Calculated properties

compound & space group & system & theory & lowest zone-center optical phonon frequency (negative if imaginary) [cm⁻¹] & mean electronic dielectric constant ε$_∞$ & polarization-averaged long-wavelength refractive index \\
\hline
HgCaCl$_2$ & R$\bar{3}$m & sheared by +1.12% between the [0001] and [11$\bar{2}$0] axes & DFT-PBEsol & 12.97 & 3.321 & 1.822 \\